* Cs2PaU3O12 in R-3m, No. 166: r2SCAN shortest U–O bond length 2.07 Å, shortest Pa–O bond length 2.17 Å, shortest Cs–O bond length 3.47 Å
* V2MoAl in P42/mmc, No. 131: r2SCAN minimum V–V interatomic distance 2.40 Å, minimum Mo–Mo interatomic distance 2.45 Å, shortest V–Al bond length 2.69 Å